GGA-PBE predicts that YAlO3 [R-3c] (remark: doubtful: the cell is unstable against strain in DFT) has a C11 of 250.5 GPa, a C12 of 264.9 GPa, a C13 of 84.76 GPa, a C33 of 348.7 GPa and a C44 of 110.9 GPa.
HSEsol gives an ordered Hg0.5Zn0.5Te(11-20) slab [P3m1] (4.5 Å film) an IP of 6.0 eV.
GGA-PBE gives a two-dimensional structure of VCrCl6 a maximum spin magnetic moment on a single atom of 2.714 μ_B and an average in-plane Young's modulus Y2D of 29.21 N/m.
GGA-PBE predicts that a DyFe2Ge2(100) slab [I4/mmm] (4.0 Å film) has a magnetic moment of 1.7 μB/atom.
PW91 gives the (0001) surface of 4H diamond (carbon) (4.1 Å film, hydrogen-capped) a surface formation energy with respect to the bulk and H2 molecules of -1.053 J/m2.
MEAM (force field) gives the (11-20) surface of Ag [R-3m] (4.3 Å film) a surface formation energy of 1.0 J/m2. Experimentally, Ag (Fm-3m) has a mean surface energy of 1.14 J/m² (crystal-vapour).
GGA-PBEsol gives K_{i}^{0} in potassium (K) [Im-3m] (32-atom cell, from the pure elements) an E_f of 0.5 eV.
GGA-PBE predicts that AlInGa4P3As3 [P1] (remark: doubtful: it includes the strain energy of another functional's geometry) has a formation energy of -0.4 eV/atom.